Simulation summary

PET-OMat-S (machine-learned potential) gives K2NaBr3 (Immm) an energy of formation of -1.79 eV/atom. PBEsol gives Sr2PdCu (R3m) a lowest optical phonon at the zone centre (negative if imaginary) of 75.04 cm⁻¹. SCAN gives ZnScAlSe3Te (P1) (remark: doubtful: it includes the strain energy of another functional's geometry) an energy of formation of -1.02 eV/atom. HSE06 gives MgCuAgSiSe4 (I-4) a calculated band gap of 1.85 eV. r2SCAN predicts that BaSr3S4 (Cmmm) has a hole mass (harmonic mean over directions) of 0.583 m_e. HSE06 predicts that CaO (calcium oxide) (external pressure of 4 GPa) has a calculated smallest direct gap of 5.720 eV. When CaO (NaCl type, Fm-3m) at ambient pressure is measured, the smallest direct gap is 6.88 eV (single crystal, 2 K, direct gap at X point). r2SCAN predicts that In5P3AsSb (Cm) (+1.5% biaxial strain parallel to (001)) has a lattice constant a of 14.44 Å, a lattice constant b of 4.360 Å, a lattice constant c of 10.51 Å, a density of 5.042 g/cm³, a mean distance to the nearest neighbour of 2.608 Å and a shortest distance from In to its first shell of neighbours of 2.568 Å. r2SCAN gives Mg2Zn3S2Se3 (R3m) a mean electron mass of 0.19 m_e.